First-principles data

When Sb₂Se₃(100) with a Ca₄P₂O(110) overlayer is calculated with r2SCAN+rVV10 with HSE06 band edges, the band offset VBM(Ca₄P₂O) − VBM(Sb₂Se₃) is 0.82 eV and the band offset CBM(Ca₄P₂O) − CBM(Sb₂Se₃) is 1.51 eV.
When Pnma PbBr2(100) on P-3m1 BaMg2Bi2(10-11) is calculated with r2SCAN+rVV10, the work of separation is 0.54 J/m², the smallest cross-interface atomic separation is 2.54 angstrom and the interface dipole is 1.20 eV.
We ran r2SCAN+rVV10 on ZnGeP₂(110) with a ZnSiAs₂(110) overlayer (remark: not checked against measurements) and found that its band offset VBM(ZnSiAs₂) − VBM(ZnGeP₂) is 0.19 eV and its band offset CBM(ZnSiAs₂) − CBM(ZnGeP₂) is 0.12 eV.
We ran r2SCAN with HSE06 band edges on a Ta₂Ni/3C-SiC(110) stack (remark: this method failed its lab check) and found that its electron barrier height is 0.32 eV and its hole barrier height is 1.91 eV.
We ran r2SCAN with hybrid band edges on the amorphous Si₀.₅Ti₀.₅O₁.₂₂N₀.₅₂/InGaP₂ interface (remark: a learned potential made the glass; this method failed its lab check) and found that its electron tunneling barrier is 1.148 eV and its hole tunneling barrier is 1.683 eV.
When Ni(100)/MoSSe monolayer (S side down) is calculated with r2SCAN+rVV10, the unrelaxed work of separation W_sep is 1.938 J/m², the interface distance d is 1.921 angstrom, the contact work function is 5.046 eV and the E_vac(with sheet) − E_vac(without sheet) is -0.754 eV.
We ran r2SCAN+rVV10 on Sn(100)/Cs₂PtC₂(10-10) and found that its smallest cross-interface atomic separation is 3.94 angstrom and its interface dipole is 2.29 eV.
We ran r2SCAN+rVV10 on Ru(0001) on Ti-ended TiB2(0001) (aluminium diboride structure) and found that its work of separation is 5.93 J/m², its work of adhesion Wad (at most 2γ_metal) is 5.93 J/m², its contact angle is 34 ° and its interface spacing is 2.24 angstrom.